Simulation summary

Q: What does PET-OMat-S (machine-learned potential) give for Hg₄SSe₂Te (P4̄m2)?
A: The bulk modulus is 40 GPa.

Q: What does PBEsol give for Co4P4SeS3 (R3) (+2.4% biaxial strain in the (10-10) plane, other dimensions held) (remark: doubtful)?
A: The mean electronic relative permittivity is 22.23 and the long-wavelength refractive index (mean over directions) is 4.714.